Computed values

Compound, Space group, Method, E_form [eV atom⁻¹]
TaAgGe2, P4/nmm, r2SCAN+SOC, 0.0